Calculated properties

With r²SCAN+rVV10, we obtain for triclinic C10H11N3O2 (P-1, #2) a C 2p PDOS per atom integrated over occupied states of 2.8, an occupied C 2p band centre relative to the VBM of -5.48 eV, a H 1s PDOS per atom integrated over occupied states of 0.7, an occupied H 1s band centre relative to the VBM of -6.32 eV, an O 2p PDOS per atom integrated over occupied states of 4.4 and an occupied O 2p band centre relative to the VBM of -4.33 eV. Calculations on tetragonal LaRuIrSi2 (I-4m2, #119) with r2SCAN yield an Ir 5d PDOS per atom integrated over occupied states of 8.0, a DOS-weighted average of E − E_F over occupied Ir 5d states of -3.52 eV, a Si 3p PDOS per atom integrated over occupied states of 2.7 and a DOS-weighted average of E − E_F over occupied Si 3p states of -3.83 eV.